| formula | symmetry | system | method | remark | quadrupole coupling eQVzz/h of ⁷³Ge [MHz] | net spin on the atom (in its Voronoi cell) [electrons] |
|---|---|---|---|---|---|---|
| wurtzite AlN | P63mc | Ge on Al's site next to interstitial H, charge +1, spin 1/2, about Cs symmetry, nucleus: Ge with 4 N at 1.87 Å, part of the defect, 2.52 Å from the atom with the most spin | DD-PBE0 on HSE06 geometries | this charge is never the stable one | -3.60 | 0.001 |